Calculations on Gd2WO6 in No. 19 with DFT (r2SCAN) yield a mean atomic volume of 13 Å^3/atom.
Calculations on Zr4AuIn3 in No. 123 with DFT (r2SCAN) yield a mean atomic volume of 21 Å^3/atom.